Simulation summary

Compound  Case  Functional  Result
gaseous GaEtCl⁺  singlet, cation of: chloro(ethyl)gallium  ωB97X-D3(BJ)  Hirshfeld charge of the gallium atom 0.83 e; Hirshfeld charge of the ethyl ligand 0.18 e; Hirshfeld charge of the chlorine atom -0.01 e
gaseous GaHCl2  name: dichlorohydridogallium  ωB97X-D3(BJ)  Hirshfeld charge of the gallium atom 0.50 e; Hirshfeld charge of the hydrogen atom -0.08 e; Hirshfeld charge on each Cl atom -0.21 e
gaseous GaCl2(PH3)⁻  singlet, in loosely held pieces, anion of: dichloro(phosphine)gallium  ωB97X-D3(BJ)  Hirshfeld charge of the gallium atom -0.04 e; minimum Hirshfeld atomic charge q(Cl) -0.46 e; most positive Hirshfeld charge on a single Cl atom -0.45 e
gaseous GaMe2(OPh)  name: dimethyl(phenoxo)gallium  ωB97X-D3(BJ)  Hirshfeld charge of the gallium atom 0.57 e; Hirshfeld charge on each CH3 ligand -0.13 e; Hirshfeld charge on the phenoxo ligand -0.32 e
gaseous GaH3(OH2)⁻  doublet, in loosely held pieces, anion of: aquatrihydridogallium  ωB97X-D3(BJ)  Hirshfeld charge of the gallium atom -0.25 e; Ga Hirshfeld spin population 0.83
gaseous GaCl(AsH3)⁺  doublet, cation of: (arsine)chlorogallium  ωB97X-D3(BJ)  Hirshfeld charge of the gallium atom 0.55 e; Hirshfeld charge of the chlorine atom -0.10 e; Hirshfeld charge on the arsine ligand 0.55 e; Ga Hirshfeld spin population 0.67; Cl Hirshfeld spin population 0.13; Hirshfeld spin population on the arsine ligand 0.20
gaseous Ga(allyl)2⁻  singlet, anion of: bis(allyl)gallium  ωB97X-D3(BJ)  Hirshfeld charge of the gallium atom -0.06 e; Hirshfeld charge on each allyl ligand -0.47 e
gaseous GaMe(NiPr2)⁻  singlet, anion of: (diisopropylamido)(methyl)gallium  ωB97X-D3(BJ)  Hirshfeld charge of the gallium atom -0.12 e; Hirshfeld (stockholder) charge of the coordinated methyl group -0.37 e; Hirshfeld charge on the diisopropylamido ligand -0.51 e
gaseous GaF3(py)  name: trifluoro(pyridine)gallium  ωB97X-D3(BJ)  Hirshfeld charge of the gallium atom 0.60 e; Hirshfeld charge on each F atom -0.33 e; Hirshfeld charge on the pyridine ligand 0.39 e
gaseous GaH2(NEt2)⁺  doublet, cation of: (diethylamido)dihydridogallium  ωB97X-D3(BJ)  Hirshfeld charge of the gallium atom 0.61 e; charge from Hirshfeld population analysis on each terminal H bound to the central Ga -0.07 e; Hirshfeld charge of the diethylamido group 0.53 e; Ga Hirshfeld spin population 0.04; integrated spin density per monoatomic H ligand of the central Ga (Hirshfeld partitioning) 0; integrated Hirshfeld spin density on the diethylamido ligand 0.96
gaseous GaCl3(CO)  name: carbonyltrichlorogallium  ωB97X-D3(BJ)  Hirshfeld charge of the gallium atom 0.44 e; Hirshfeld charge on each Cl atom -0.21 e; sum of Hirshfeld atomic charges over the CO ligand 0.19 e
gaseous Ga(OMe)  name: methoxogallium  ωB97X-D3(BJ)  Hirshfeld charge of the gallium atom 0.29 e; total Hirshfeld charge of the OCH₃ ligand -0.29 e
gaseous Ga(SiH3)2  name: bis(silyl)gallium  ωB97X-D3(BJ)  Hirshfeld charge of the gallium atom 0.17 e; Hirshfeld charge on each silyl ligand -0.09 e; Ga Hirshfeld spin population 0.70; Hirshfeld spin population on each silyl ligand 0.15
gaseous GaH3⁻  doublet, anion of: gallium trihydride  ωB97X-D3(BJ)  Hirshfeld charge of the gallium atom -0.32 e; Hirshfeld charge on each H atom -0.23 e; Ga Hirshfeld spin population 0.86; Hirshfeld ρ_s per H atom 0.05
gaseous GaMe(tBu)⁺  singlet, cation of: (tert-butyl)(methyl)gallium  ωB97X-D3(BJ)  Hirshfeld charge of the gallium atom 0.79 e; Hirshfeld (stockholder) charge of the coordinated methyl group 0.04 e; Hirshfeld (stockholder) charge of the tertiary butyl group 0.16 e
gaseous GaMe(NMe3)  name: methyl(trimethylamine)gallium  ωB97X-D3(BJ)  Hirshfeld charge of the gallium atom 0.08 e; Hirshfeld (stockholder) charge of the coordinated methyl group -0.26 e; Hirshfeld charge on the trimethylamine ligand 0.17 e
gaseous GaCl2(NH3)  name: amminedichlorogallium  ωB97X-D3(BJ)  Hirshfeld charge of the gallium atom 0.27 e; Hirshfeld charge on each Cl atom -0.29 e; q_Hirshfeld(NH3) 0.30 e; Ga Hirshfeld spin population 0.72; Hirshfeld ρ_s per Cl atom 0.11; Hirshfeld spin population on the NH3 ligand 0.07
gaseous Ga(SiH3)⁻  doublet, anion of: (silyl)gallium  ωB97X-D3(BJ)  Hirshfeld charge of the gallium atom -0.49 e; Hirshfeld charge of the silyl group -0.51 e; Ga Hirshfeld spin population 0.82; Hirshfeld spin population (N_α − N_β) of the SiH₃ moiety 0.18
gaseous GaMe2(O2CH)⁻  doublet, rearranged, anion of: (formato)dimethylgallium  ωB97X-D3(BJ)  Hirshfeld charge of the gallium atom 0.16 e; Ga Hirshfeld spin population 0.72
gaseous GaHF2⁺  doublet, rearranged, cation of: difluorohydridogallium  ωB97X-D3(BJ)  Hirshfeld charge of the gallium atom 0.94 e; Hirshfeld charge of the hydrogen atom 0.32 e; minimum Hirshfeld atomic charge q(F) -0.21 e; most positive Hirshfeld charge on a single F atom -0.04 e; Ga Hirshfeld spin population 0.82; H Hirshfeld spin population 0.01
gaseous GaF3(C2H4)  name: (ethylene)trifluorogallium  ωB97X-D3(BJ)  Hirshfeld charge of the gallium atom 0.65 e; Hirshfeld charge on each F atom -0.31 e; Hirshfeld charge on the C2H4 ligand 0.27 e
gaseous Ga(GeH3)Cl2  name: dichloro(germyl)gallium  ωB97X-D3(BJ)  Hirshfeld charge of the gallium atom 0.41 e; Hirshfeld charge on the germyl ligand 0.03 e; Hirshfeld charge on each Cl atom -0.22 e